crystal & system & functional & remark & result \\
\hline
amorphous HfO$_{2}$ with an OH density of 6.7 nm⁻² and an adsorbed O-Ru(dmpd)* left by O-H* + Ru(dmpd)2 with loss of Hdmpd & reaction Ru(dmpd)* + H2 → RuH* + Hdmpd, 1.19 nm² cell & optB88-vdW//r2SCAN+rVV10 & not checked against measurements; a structure isn't fully relaxed; one patch of a glass that a learned potential made; the precursor's own reaction is doubtful; the reference surface relaxed to a lower form & reaction energy from the separated reactants to the separated products 3.25 eV; desorption energy of the gaseous by-product 3.33 eV \\
W(110) (clean surface) & reaction [C4H9S]* + W(CO)6 → [C4H9S]W(CO)5* + CO at a full inhibitor layer of butanethiol (bound by BuSH → C4H9S* + ½ H2; 6.1 per nm²), 1.48 nm² cell & r2SCAN+rVV10 & not checked against measurements; other bonds change too & reaction energy from the separated reactants to the separated products 1.29 eV \\
clean TiN(100) surface & (ethylcyclopentadienyl)(pyrrolyl)ruthenium adsorbed on a full inhibitor layer of butanethiol (bound by BuSH → C4H9S* + ½ H2; 5.6 per nm²), 1.78 nm² cell, gas at 10 Pa & transition-state theory on rev-vdW-DF2//r2SCAN+rVV10 & not checked against measurements; its electronic state is in doubt; the reference layer relaxed to a lower form; with estimated vibrations & log₁₀ of the equilibrium fractional surface coverage of the undissociated molecule at 250 °C, reactions excluded -11.1 \\
Ru(0001) (clean surface) & reaction C6H15O3Si* → C6H14O3Si + H* at a full inhibitor layer of trimethoxy(propyl)silane (bound by Si(nPr)(OMe)3 → SiC6H15O3* + ½ H2; 1.9 per nm²), 1.57 nm² cell & transition-state theory on r2SCAN+rVV10 & this method missed its lab check on layers' densities and losses & forward activation energy from the Arrhenius equation at 250 °C 0.58 eV; log10 of the forward pre-exponential factor (in s⁻¹) at 250 °C 13.3; log10 k$_{fwd}$ (k$_{fwd}$ in s⁻¹) at 250 °C 7.7; lg(k$_{rev}$/s⁻¹), T = 250 °C 5.7; −k$_{B}$ d ln k$_{des}$/d(1/T) of the gaseous product at 250 °C 2.14 eV; log10 of the prefactor of desorption of the gaseous product in s⁻¹ at 250 °C 21.7 \\
amorphous SiO2 with 4.1 OH per nm² & reaction C10H23Si* + H2 → C10H24Si + H* at a full inhibitor layer of (dimethylamino)dimethyl(octyl)silane (bound by SiMe2(nOct)(NMe2) + H* → SiC10H23* + C2H7N; 2.8 per nm²), 1.45 nm² cell & rev-vdW-DF2//r2SCAN+rVV10 & r2SCAN+rVV10 missed its lab check on layers' densities and losses; one patch of a glass that a learned potential made; the reference surface relaxed to a lower form; the slab has a lower form & ΔE$_{r}$ for forming the adsorbed products from the non-interacting reactants 0.89 eV; reaction energy from the separated reactants to the separated products 1.89 eV; desorption energy of the gaseous by-product 1.01 eV \\